First-principles data

harmonic transition-state theory on optB88-vdW//rev-vdW-DF2 run on scission of surface-bound CH2C into surface-bound CH2 and a carbon adatom on the Hf/N termination of HfN(100) (remark: the same calculation in rev-vdW-DF2 missed its lab check on barriers; the program warned about an electronic state; the barrier may be too low, as DFT didn't follow the whole path) finished: log10(kf/s⁻¹) at 200 °C = -3.7, log10(kf/s⁻¹) at 300 °C = -0.8, log10(kf/s⁻¹) at 400 °C = 1.2, log10 kb (s⁻¹ per site, unit coverages) at 300 °C = 4.6
harmonic transition-state theory on r2SCAN+rVV10//rev-vdW-DF2 run on reaction between surface-bound TaH2 and one hydrogen adatom to give TaH and H2, both adsorbed, on the N-terminated (10-11) face of epsilon-phase TaN (remark: the same calculation in rev-vdW-DF2 missed its lab check on barriers; freeing the products takes more than this barrier; an earlier saddle may be higher; a reactant or product has no intact minimum) finished: log10 of the forward rate coefficient in s⁻¹ per surface site at 200 °C, for unit coverages of the reactants = -3.7, log10 of the forward rate coefficient in s⁻¹ per surface site at 300 °C, for unit coverages of the reactants = -0.7, log10 of the forward rate coefficient in s⁻¹ per surface site at 400 °C, for unit coverages of the reactants = 1.5